double perovskite Sr2ScNbO6 in No. 14, (010) surface plane, terminated by 2 O, with Sr2ScNbO2 beneath / DFT (r2SCAN) / energy of occupied surface states above the valence band maximum: 0.46 eV / mean of the two principal surface stresses (tension positive): 0.9 N/m
Ti3Ni4Sb4 in No. 121, (101) surface plane, terminated by half a plane of Sb, with Ni beneath / DFT (r2SCAN) / energy of occupied surface states above the valence band maximum: 0.29 eV / unoccupied surface-state position below the conduction band edge: 0.23 eV / mean of the two principal surface stresses (tension positive): 1.4 N/m
lithium tetrachlorogallate in No. 14, (010) surface plane, Li-terminated, with Cl beneath / DFT (r2SCAN) / energy of occupied surface states above the valence band maximum: 0.32 eV / mean of the two principal surface stresses (tension positive): 0.0 N/m
CaLa4Si3O13 in P63, (10-10) surface, ending in O over O and SiO / DFT (r2SCAN) / energy of occupied surface states above the valence band maximum: 0.69 eV / unoccupied surface-state position below the conduction band edge: 0.94 eV / mean of the two principal surface stresses (tension positive): 0.8 N/m
rutile-type calcium chloride, (101) surface plane, Cl-terminated, with Ca beneath / r2SCAN+rVV10 / energy of occupied surface states above the valence band maximum: 0.23 eV / mean of the two principal surface stresses (tension positive): 0.4 N/m
RbCaBr3 in Pnma, (010) surface, ending in half a plane of RbBr over Br / r2SCAN+rVV10 / energy of occupied surface states above the valence band maximum: 0.63 eV / unoccupied surface-state position below the conduction band edge: 0.17 eV / mean of the two principal surface stresses (tension positive): 0.1 N/m
PdHfF6 in No. 148, (0001) surface plane, terminated by half a plane of Pd, with 3 F beneath / DFT (r2SCAN) / energy of occupied surface states above the valence band maximum: 0.36 eV / unoccupied surface-state position below the conduction band edge: 0.30 eV / mean of the two principal surface stresses (tension positive): 0.0 N/m
rubidium cadmium bromide in No. 62, (001) surface plane, Br-terminated, with Cd beneath / r2SCAN+rVV10 / energy of occupied surface states above the valence band maximum: 0.26 eV / mean of the two principal surface stresses (tension positive): 0.6 N/m
normal spinel Mg2TiO4 in Fd-3m, (110) surface, ending in half a plane of MgO2 over MgTiO2 / DFT (r2SCAN) / energy of occupied surface states above the valence band maximum: 0.70 eV / unoccupied surface-state position below the conduction band edge: 0.20 eV / mean of the two principal surface stresses (tension positive): -0.5 N/m
BiMnO(AsO4) in No. 2, (100) surface plane, BiO-terminated, with O beneath / r2SCAN+U / energy of occupied surface states above the valence band maximum: 0.20 eV / mean of the two principal surface stresses (tension positive): 0.2 N/m
ordered Mg0.75Hg0.25S in No. 31, (010) surface plane, MgHgS2-terminated, with Mg2S2 beneath / DFT (r2SCAN) / energy of occupied surface states above the valence band maximum: 0.13 eV / mean of the two principal surface stresses (tension positive): -0.1 N/m
lithium hydrogen difluoride in No. 166, (10-14) surface plane, F-terminated, with LiH beneath / DFT (r2SCAN) / energy of occupied surface states above the valence band maximum: 0.56 eV / unoccupied surface-state position below the conduction band edge: 0.23 eV / mean of the two principal surface stresses (tension positive): -0.5 N/m
Zn3(AsO4)2 in P21/c, (001) surface, ending in half a plane of Zn over O / DFT (r2SCAN) / energy of occupied surface states above the valence band maximum: 0.30 eV / mean of the two principal surface stresses (tension positive): -1.0 N/m
chondrodite Mg5Si2O8F2, (001) surface plane, O-terminated, with MgO beneath / DFT (r2SCAN) / energy of occupied surface states above the valence band maximum: 1.42 eV / unoccupied surface-state position below the conduction band edge: 0.92 eV / mean of the two principal surface stresses (tension positive): -1.2 N/m
MgFeAlO4 in No. 91, (110) surface plane, terminated by half a plane of Mg, with FeAlO3 beneath / r2SCAN+U / energy of occupied surface states above the valence band maximum: 0.68 eV / mean of the two principal surface stresses (tension positive): 1.4 N/m
orthorhombic perovskite scandium aluminate, (100) surface plane, terminated by 2 O, with Sc beneath / DFT (r2SCAN) / energy of occupied surface states above the valence band maximum: 0.30 eV / unoccupied surface-state position below the conduction band edge: 1.07 eV / mean of the two principal surface stresses (tension positive): 1.7 N/m
YTi2O5 in Pmmn, (010) surface, ending in O over Ti / DFT (r2SCAN) / energy of occupied surface states above the valence band maximum: 0.13 eV / mean of the two principal surface stresses (tension positive): 1.8 N/m
CrSb(PO4)2 in No. 11, (10-1) surface plane, O-terminated, with 2 O beneath / r2SCAN+U / energy of occupied surface states above the valence band maximum: 0.26 eV / unoccupied surface-state position below the conduction band edge: 0.28 eV / mean of the two principal surface stresses (tension positive): 1.4 N/m
AlCr3VS8 in No. 160, (11-20) surface plane, terminated by half a plane of Cr2S4, with AlCrVS4 beneath / DFT (r2SCAN) / energy of occupied surface states above the valence band maximum: 0.11 eV / mean of the two principal surface stresses (tension positive): 0.6 N/m
disodium disulfate in No. 2, (010) surface plane, O-terminated, with O and Na beneath / DFT (r2SCAN) / energy of occupied surface states above the valence band maximum: 0.30 eV / mean of the two principal surface stresses (tension positive): 0.3 N/m
K6Na3AlSb4 in No. 194, (10-10) surface plane, terminated by 2 Sb, with 2 K beneath / r2SCAN+rVV10 / energy of occupied surface states above the valence band maximum: 0.62 eV / unoccupied surface-state position below the conduction band edge: 0.50 eV / mean of the two principal surface stresses (tension positive): -0.1 N/m
SrGe2O5 in No. 15, (110) surface plane, O-terminated, with Sr beneath / DFT (r2SCAN) / energy of occupied surface states above the valence band maximum: 1.05 eV / mean of the two principal surface stresses (tension positive): 2.3 N/m
silver zinc phosphate in No. 14, (010) surface plane, ZnO2-terminated, with O beneath / DFT (r2SCAN) / energy of occupied surface states above the valence band maximum: 0.26 eV / mean of the two principal surface stresses (tension positive): -0.2 N/m
CaBiO(PO4) in No. 2, (010) surface plane, O-terminated, with P beneath / DFT (r2SCAN) / energy of occupied surface states above the valence band maximum: 0.23 eV / unoccupied surface-state position below the conduction band edge: 0.51 eV / mean of the two principal surface stresses (tension positive): 1.6 N/m
SrZnNiF6 in No. 163, (10-12) surface plane, terminated by 2 F, with 2 F and ZnNi beneath / r2SCAN+U / energy of occupied surface states above the valence band maximum: 0.37 eV / unoccupied surface-state position below the conduction band edge: 0.43 eV / mean of the two principal surface stresses (tension positive): 0.7 N/m
ErCu3Fe4O12 in No. 204, (100) surface plane, terminated by half a plane of Fe, with 2 O beneath / r2SCAN+U (remark: 4f levels left out) / energy of occupied surface states above the valence band maximum: 0.50 eV / mean of the two principal surface stresses (tension positive): 0.0 N/m
Ti2Pt2GaBi in No. 122, (101) surface plane, terminated by half a plane of Pt, with TiBi beneath / DFT (r2SCAN) / energy of occupied surface states above the valence band maximum: 0.22 eV / unoccupied surface-state position below the conduction band edge: 0.51 eV / mean of the two principal surface stresses (tension positive): 2.2 N/m
Ta3O7F in No. 65, (100) surface plane, terminated by 2 O, with Ta3O3F beneath / DFT (r2SCAN) / energy of occupied surface states above the valence band maximum: 0.47 eV / mean of the two principal surface stresses (tension positive): 3.3 N/m
Sr7Hf(BO3)6 in No. 148, (11-20) surface plane, O-terminated, with half a plane of Sr and Sr beneath / DFT (r2SCAN) / energy of occupied surface states above the valence band maximum: 0.35 eV / mean of the two principal surface stresses (tension positive): 0.6 N/m
baryte (barium sulfate), (001) surface plane, O-terminated, with O and Ba beneath / DFT (r2SCAN) / energy of occupied surface states above the valence band maximum: 0.26 eV / unoccupied surface-state position below the conduction band edge: 0.48 eV / mean of the two principal surface stresses (tension positive): 0.7 N/m
rubidium dihydrogen phosphite in No. 14, (011) surface plane, H-terminated, with H and O beneath / DFT (r2SCAN) / energy of occupied surface states above the valence band maximum: 0.38 eV / mean of the two principal surface stresses (tension positive): 0.0 N/m
C14H14Cl2N4Pb in P2/c, (100) surface, ending in half a plane of Cl over half a plane of Pb, H, half a plane of Cl and C / r2SCAN+rVV10 / energy of occupied surface states above the valence band maximum: 0.12 eV / unoccupied surface-state position below the conduction band edge: 0.25 eV / mean of the two principal surface stresses (tension positive): 0.1 N/m